DFT results

When the (110) facet of Rh₈Pt (I4/mmm) (11.4 Å thick) is calculated with hybrid DFT (HSE06) (remark: doubtful: it includes the strain energy of another functional's geometry), the surface energy is 2.8 J/m2. When the (110) surface of Ni2CuAl (Pmmm) (4.1 Å film) is calculated with optPBE-vdW, the average DOS within approximately ±0.2 eV of the Fermi level is 0.678 states/eV per atom. When LaRuFeSi₂ (I-4m2) is calculated with WC, the average DOS within approximately ±0.4 eV of the Fermi level is 0.668 states/eV per atom. When the (010) facet of SrZrSe₃ (strontium zirconium selenide) (Pnma) (7.9 Å thick) is calculated with N12 (remark: doubtful: it includes the strain energy of another functional's geometry), the surface energy is 0.4 J/m2. When the (110) surface of PbCO2Cl (C2/m) (8.3 Å film) is calculated with DFT (r2SCAN), the E_vac − E_CBM is 3.3 eV. When the neutral O vacancy (site 6 of 6) in Sr₂H₃B₅O₁₁ (C2) (42-atom simulation cell) is calculated with hybrid DFT (HSE06), the computed largest gap near E_F is 5.631 eV and the computed HOMO-LUMO energy gap ΔE_HL is 5.631 eV. When MnNi₆In (P4/mmm) is calculated with optPBE-vdW, the average DOS within approximately ±0.4 eV of the Fermi level is 1.124 states/eV per atom, the degree of spin polarisation around E_F is -3.08 % and the largest atomic spin magnetic moment is 3.156 μ_B. When a neutral Br vacancy in Fr2PdBr6 (Fm-3m) (36-atom cell) is calculated with SCAN+rVV10, the net spin magnetisation per cell is 0.998 μ_B and the largest atomic spin magnetic moment is 0.491 μ_B.